DFT results

Compound, Symmetry, Theory, Mean distance from Nb to its 12 nearest neighbours [Å], Mean distance from Ti to its 12 nearest neighbours [Å]
Ti2NbAl8, "Cm, #8", PBE, 2.852, 2.841